Calculated properties

When the neutral F_i defect in Hf2Pt2Se5Te3 (space group #6) (24-atom supercell, referenced to the pure elements) is calculated with rVV10, the formation enthalpy is -2.2 eV.

We ran optB88-vdW on the neutral H_i defect in SrCdSbBr (space group #166) (32-atom supercell, referenced to the pure elements) (remark: doubtful: it includes the strain energy of another functional's geometry) and found that its formation enthalpy is 1.1 eV.

We ran PBEsol on a neutral B interstitial in CuAu2Te4 (space group C2/m) (28-atom cell, from the pure elements) and found that its formation enthalpy is 2.3 eV.

When the neutral Vac_Cu defect (site 1 of 2) in NiCu2Al intermetallic (space group #119) (32-atom supercell, referenced to the pure elements) is calculated with vdW-DF (remark: doubtful: it includes the strain energy of another functional's geometry), the formation enthalpy is 0.5 eV.